PBEsol+D3 run on Al4Te2SeS (#156) finished: electron effective mass = 0.43 mₑ
PBE+U run on NaMn3O6F (#148) finished: maximum local spin moment = 3.330 Bohr magnetons
GFN1-xTB (tight binding) run on ordered Si0.5Ge0.5 (#44) finished: shear sound speed (polycrystalline) = 3.293 km s⁻¹, Debye temperature (elastic) = 383.4 K
PBEsol run on TiBiFe2O6 (#146), (0001) biaxial strain, ε = +2% finished: (0001) out-of-plane strain = -2.477 %